HSE03 run on tetragonal YSi2 (space group I4/mmm) finished: calculated bandgap = 0.00 eV [experiment: YSi2 (phase not stated): band gap = 0 eV (metallic, no gap)]
HISS run on GaInAl2O6 (space group P-3m1) finished: calculated minimum direct energy gap = 5.926 eV, directionally averaged hole effective mass (harmonic mean) = 1.417 mₑ